{"compound": "Al,Y-codoped polar orthorhombic (Pca2_1) ZrO2 with Al on 6.25% and Y on 6.25% of the cation sites and compensating vacancies on 3.12% of the O sites", "system": "stress-free, one quasi-random Zr28Al2Y2O62 cell", "method": "GGA-PBEsol", "remark": "not checked against measurements; a more distorted form of the stress-free polar phase is lower", "⟨ε∞⟩": 5.26}